Computed values

CH₄* → CH₃* + H* on Ru(0001) already carrying 5.9 × 10¹⁴ I adatoms/cm², 1.02 nm² cell
functional: RPBE//rev-vdW-DF2
remark: not checked against measurements
ΔE_rxn (species adsorbed separately): 0.74 eV

HF(a) → F(a) + H(a) dissociation step on the Mo(110) facet
functional: r2SCAN+rVV10//rev-vdW-DF2
remark: not checked against measurements
ΔE_rxn (species adsorbed separately): -1.88 eV